- HfZr3S8 (No. 215): GGA-PBE (remark: doubtful) direction-averaged hole mass mh (harmonic mean) 0.676 m_e
- KLiSe2 (P63/mmc): GGA-PBEsol direction-averaged hole mass mh (harmonic mean) 0.833 m_e
- cubic WO3, uniaxial [001] strain of -1.5%: vdW-DF-cx (remark: doubtful) direction-averaged hole mass mh (harmonic mean) 1.633 m_e
- SnGe2O6 (No. 21): SCAN (remark: doubtful) direction-averaged hole mass mh (harmonic mean) 3.728 m_e
- MgCdZn2Te4 (No. 8), biaxial ε∥ = +1.5%, (001) plane: GGA-PBE direction-averaged hole mass mh (harmonic mean) 0.218 m_e, energy relative to the unstrained structure 2.360 meV atom⁻¹, half-trace of the in-plane stress tensor (compression negative) 0.834 GPa
- GeSiO4 (No. 3): GGA-PBE (remark: doubtful) direction-averaged hole mass mh (harmonic mean) 5.601 m_e
- NaLiGa2Se4 (C2221): r²SCAN direction-averaged hole mass mh (harmonic mean) 0.653 m_e
- Sr2ZrSnO6 (I4/m): BLYP (remark: doubtful) direction-averaged hole mass mh (harmonic mean) 2.529 m_e, relative energy E_rel (reference: Amm2 structure) -47.69 meV atom⁻¹